Calculations on the Ca–Si complex (Ca_{Zr}–Si_{Zr}) in monoclinic ZrO2 (space group P2_1/c) (charge -2) with r²SCAN (remark: such values missed their lab check) yield a defect-induced change in the 1s binding energy of one oxygen atom 1.3 Å from the center of the defect (initial-state model, relative to the perfect crystal) of -0.33 eV, a defect-induced change in the 1s binding energy of one oxygen atom 1.4 Å from the center of the defect (initial-state model, relative to the perfect crystal) of -0.24 eV, a defect-induced change in the 1s binding energy of one oxygen atom 2.4 Å from the center of the defect (initial-state model, relative to the perfect crystal) of 0.08 eV, a defect-induced change in the 1s binding energy of one oxygen atom 2.6 Å from the center of the defect (initial-state model, relative to the perfect crystal) of -0.48 eV, a defect-induced change in the 1s binding energy of one oxygen atom 2.7 Å from the center of the defect (initial-state model, relative to the perfect crystal) of -0.94 eV and an initial-state O 1s core-level binding-energy shift relative to the perfect crystal (single atom 3.0 Å from the defect center, lower value of the 2 inequivalent sites at that distance) of -0.72 eV.